DFT results

With r²SCAN+rVV10, we obtain for the (010) surface of LaTa3W2MoS12 (P21/m) a semilocal ionisation potential IP = E_vac − EV of 2.94 eV and a semilocal EA of 2.01 eV.
Calculations on the (001) facet of CaFe2O4-type BaLa2O4 with r2SCAN meta-GGA yield a semilocal ionisation potential IP = E_vac − EV of 4.78 eV and a semilocal EA of 1.19 eV.
With r²SCAN+rVV10, we obtain for the (001) facet of LiCd2InS4 (P2/m) a semilocal ionisation potential IP = E_vac − EV of 6.93 eV and a semilocal EA of 5.13 eV.
With r²SCAN+rVV10, we obtain for the (01-12) surface of ZnNiF6 (R-3) a semilocal ionisation potential IP = E_vac − EV of 10.19 eV and a semilocal EA of 8.28 eV.
With r2SCAN meta-GGA, we obtain for the (0001) facet of gurimite (Ba3V2O8) a semilocal ionisation potential IP = E_vac − EV of 4.76 eV and a semilocal EA of 0.57 eV.
Calculations on the (10-1) facet of ordered K0.5Na1.5SrTeI2 (C2/m) (against: InP) with r²SCAN+rVV10 yield a semilocal ionisation potential IP = E_vac − EV of 4.64 eV and a semilocal EA of 1.48 eV.
With r2SCAN meta-GGA, we obtain for the (110) facet of KNaTlAlF6 (F-43m) (remark: about 1.5 eV less on a face of like energy) a semilocal ionisation potential IP = E_vac − EV of 6.74 eV and a semilocal EA of 0.84 eV.
Calculations on the (10-11) facet of Rb3Na2CuSb2 (R-3m) (atoms: as cut) with r²SCAN+rVV10 yield a semilocal ionisation potential IP = E_vac − EV of 1.83 eV and a semilocal EA of 0.51 eV.
Calculations on the (010) surface of CsTbBr4 (P-1) (against: Si) with r²SCAN+rVV10 (remark: about 0.7 eV more on a face of like energy; 4f levels left out) yield a semilocal ionisation potential IP = E_vac − EV of 6.85 eV and a semilocal EA of 2.65 eV.
Calculations on the (001) surface of RbLi2Bi3Te3S3 (C2/m) with r²SCAN+rVV10 yield a semilocal ionisation potential IP = E_vac − EV of 2.13 eV and a semilocal EA of 0.57 eV.
With r2SCAN meta-GGA, we obtain for the (112) facet of LaPaO4 (I4_1/amd) a semilocal ionisation potential IP = E_vac − EV of 6.33 eV and a semilocal EA of 3.05 eV.
With r²SCAN+rVV10, we obtain for the (010) facet of Nb2Mo3O14 (Imm2) (remark: the crystal distorts in a learned potential) a semilocal ionisation potential IP = E_vac − EV of 8.73 eV and a semilocal EA of 7.09 eV.
Calculations on the (010) facet of Cs2Cu2TiGeO6 (P2/c) with r²SCAN+rVV10 yield a semilocal ionisation potential IP = E_vac − EV of 1.98 eV and a semilocal EA of 0.57 eV.
Calculations on the (0001) facet of LiCdGaO3 (R-3m) with r²SCAN+rVV10 yield a semilocal ionisation potential IP = E_vac − EV of 8.04 eV and a semilocal EA of 6.00 eV.
With r2SCAN meta-GGA, we obtain for the (101) facet of Y3AlO6 (P2_1/c) a semilocal ionisation potential IP = E_vac − EV of 7.30 eV and a semilocal EA of 1.89 eV.
With r²SCAN+rVV10, we obtain for the (100) facet of double perovskite Ba2YBiO6 (Fm-3m) (against: water) (remark: from the mean of two faces 0.6 eV apart; the crystal distorts in a learned potential) a semilocal ionisation potential IP = E_vac − EV of 5.02 eV and a semilocal EA of 2.12 eV.